Calculated properties

Cu$_3$Ta$_7$O$_{19}$ in P6$_3$/m by r2SCAN → dimensionless Fröhlich hole–phonon coupling constant 3.67, hole-polaron binding energy E$_b$ 259 meV, hole polaron effective mass 9.8 m0
Al3Te3I in Pnma by r2SCAN+rVV10 and r2SCAN → dimensionless Fröhlich hole–phonon coupling constant 1.40, hole-polaron binding energy E$_b$ 39 meV, hole polaron effective mass 4.9 m0
Li2PdP2O7 in Imma by r2SCAN → dimensionless Fröhlich hole–phonon coupling constant 4.20, hole-polaron binding energy E$_b$ 376 meV
SnTaV$_3$O$_{12}$ in R3c by r2SCAN → dimensionless Fröhlich hole–phonon coupling constant 6.23
YBi2O4I in P4/mmm by r2SCAN → dimensionless Fröhlich hole–phonon coupling constant 2.94, hole-polaron binding energy E$_b$ 123 meV, hole polaron effective mass 2.3 m0
WMoSeS$_3$ in P3m1 by r2SCAN+rVV10 and r2SCAN → dimensionless Fröhlich hole–phonon coupling constant 0.015, hole-polaron binding energy E$_b$ 0.60 meV, hole polaron effective mass 0.88 m0